Computed values

When wurtzite-structure AlN containing 8.33 at.% magnesium and 8.33 at.% titanium relative to total cations ((0001) film at +1% biaxial strain, one quasi-random Al40Mg4Ti4N48 cell, single domain) is calculated with r²SCAN+rVV10 (remark: not checked against measurements), the elastic constant C11 is 352 GPa, the elastic constant C12 is 130 GPa, the elastic constant C13 is 114 GPa, the elastic constant C33 is 282 GPa and the elastic constant C44 is 117 GPa.

When Yb-doped polar orthorhombic ZrO₂ (Pca2₁) with Yb on 12.5% of cation sites and charge-compensating vacancies on 3.12% of O sites (stress-free, one quasi-random Zr28Yb4O62 cell, single domain, axis 1 the long one and 3 along the polarization as counted from fluorite) is calculated with DFT-HSE06 (remark: not checked against measurements; the polar phase is strongly distorted), the elastic constant C11 is 325 GPa, the elastic constant C22 is 394 GPa, the elastic constant C33 is 385 GPa, the elastic constant C23 is 132 GPa, the elastic constant C13 is 96 GPa and the elastic constant C12 is 130 GPa.

When wurtzite-structure ZnO containing 4.17 at.% sodium and 4.17 at.% aluminum relative to total cations (stress-free, one quasi-random Zn44Na2Al2O48 cell, single domain) is calculated with r²SCAN+rVV10 (remark: not checked against measurements), the elastic constant C11 is 205 GPa, the elastic constant C12 is 128 GPa, the elastic constant C13 is 113 GPa, the elastic constant C33 is 213 GPa and the elastic constant C44 is 37 GPa.

When wurtzite-structure Al₀.₇₅Sc₀.₂₅N containing 4.17 at.% calcium and 4.17 at.% hafnium relative to total cations (stress-free, one quasi-random Al32Sc12Hf2Ca2N48 cell, single domain) is calculated with DFT (LDA) (remark: not checked against measurements), the elastic constant C11 is 297 GPa, the elastic constant C12 is 155 GPa, the elastic constant C13 is 137 GPa, the elastic constant C33 is 209 GPa and the elastic constant C44 is 95 GPa.